Simulation summary

Pb4CdSTe4 (R-3m), (11-20) surface, 8.8 Å film
functional: r2SCAN+rVV10
calculated band gap: 1.3 eV

K4Ta3NbO12 (Im-3m), neutral O vacancy (next to 1 Nb and 1 Ta), 40-atom cell, from the pure elements
functional: r2SCAN
formation energy: 6.2 eV

rhombohedral BaBi<sub>2</sub>Al<sub>2</sub>O<sub>7</sub> (R32), Ge substitutional on Bi (Ge<sub>Bi</sub>), 1 out of 8
functional: HSE06
substitution energy: -0.4 eV

monoclinic Sn<sub>4</sub>S<sub>7</sub>Te (Pm)
functional: LDA
density of states within about 0.4 eV of the Fermi level: 0.122 states/eV per atom

tetragonal Ca<sub>4</sub>ZnAl (P4/mmm), (110) slab, 7.8 Å thick layer
functional: WC
remark: doubtful
density of states within about 0.2 eV of the Fermi level: 0.829 states/eV per atom

rhombohedral Mn<sub>3</sub>Sb<sub>2</sub> (R-3m)
functional: PBEsol
elastic constant C13: 61.87 GPa
elastic constant C33: 196.0 GPa
elastic constant C44: 52.53 GPa
largest spin moment on one atom: 2.063 μB
Poisson's ratio (Hill average): 0.276
longitudinal speed of sound in a polycrystal: 5.074 km/s

rhombohedral Fe<sub>4</sub>GaGe<sub>3</sub> (R3), As substitutional on Ge (As<sub>Ge</sub>), 1 out of 12
functional: PBEsol
density of states within about 0.4 eV of the Fermi level: 0.858 states/eV per atom
spin polarisation near the Fermi level: -51.43 %
net spin moment of the cell: 19.35 μB
largest spin moment on one atom: 1.497 μB

MgCd4ZnS6 (Pm), neutral Cd vacancy (site 2 of 4), 24-atom cell
functional: r2SCAN
mean outward shift of the defect site's first shell of neighbours: -0.023 Å
largest shift of a host atom: 0.079 Å

tetragonal MgW<sub>4</sub>Ir<sub>5</sub> (P4/mmm)
functional: r2SCAN+D3(BJ)
remark: doubtful: it includes the strain energy of another functional's geometry
formation energy: -0.3 eV per atom

VMo2 (C2/m), (001) surface, 4.4 Å film
functional: PBEsol
surface energy: 3.1 J/m²

SrTiNiAs2 (I-4m2)
functional: HSEsol
remark: doubtful
calculated band gap: 0.5 eV

orthorhombic MnFeCo<sub>4</sub>Pd<sub>2</sub>Ni<sub>8</sub> (Fmmm)
functional: r2SCAN
remark: doubtful: it includes the strain energy of another functional's geometry
energy of mixing from FeCo2PdNi4 and MnCo2PdNi4 in the Pmmm structure: 0.190 meV/atom

monoclinic Hf<sub>3</sub>PtS<sub>8</sub> (P2/m), 2D form, 1-layer
functional: HSE12
calculated band gap: 2.3 eV

tetragonal FeZn (P4/mmm), (110) slab, 8.9 Å thick layer
functional: HSE06
calculated band gap: 0.0 eV

triclinic NiCO<sub>5</sub> (P1)
functional: HSE06
largest spin moment on one atom: 1.663 μB

RbK₅As₂ (#156), (112̄0) facet, 14.4 Å film
functional: PET-OMAD-S (machine-learned potential)
surface energy: 0.2 J/m²

rhombohedral Co<sub>2</sub>Pd<sub>2</sub>Ni (R3m), (11-20) slab, 5.2 Å thick layer
functional: PBEsol
mean distance to the nearest neighbour: 2.396 Å
distance between the film's outermost nuclei: 4.158 Å
shortest distance between two atoms: 2.277 Å

Ni6SiSb (P4/mmm), Bi substituting for Sb, 1 in 4
functional: r2SCAN
lattice constant a: 3.611 Å
lattice constant c: 7.126 Å
mean distance from the doped site to its 12 nearest neighbours: 2.646 Å
change in volume per atom: 1.103 %

AuN₄Sr₈ (R3̄m, No. 166), La substituting for Sr (La_Sr) (site 1 of 2), 1 in 16
functional: r2SCAN
density of states within about 0.4 eV of the Fermi level: 0.267 states/eV per atom

BaCaCdPAs (Cmc21), (010) surface, 8.6 Å film
functional: r2SCAN
ionization energy: 2.4 eV

ZrAuZn<sub>2</sub>, thin (110)-oriented layer, ≈9 Å thick, Zn → Ag substitution at the outermost Zn sites
functional: HSE06
density of states within about 0.2 eV of the Fermi level: 0.465 states/eV per atom

Ti5Co6Ni (Immm)
functional: PET-OMat-S (machine-learned potential)
lowest optical phonon at the zone centre (negative if imaginary): 108.3 cm⁻¹

trigonal TaMoS<sub>3</sub>Se (P-3m1), neutral vacancy on the Mo sublattice (V<sub>Mo</sub>), 36 atoms per supercell
functional: r2SCAN+rVV10
density of states within about 0.4 eV of the Fermi level: 0.359 states/eV per atom

Nb3MoRu (Cmcm), (001) surface, 9.0 Å film
functional: r2SCAN
work function: 4.4 eV